DFT results

At the BEEF-vdW level, tetragonal Sc₂Rh₄InAl (space group P4/mmm) shows a density of states within about 0.4 eV of the Fermi level of 0.342 states/eV per atom.
At the LDA level, a rhombohedral Ge₃C(11-20) slab (space group R-3m) (3.6 Å thick film) (remark: doubtful: the gap is so narrow that the bands may be crossed or inverted) shows a computed band gap of 0.07 eV.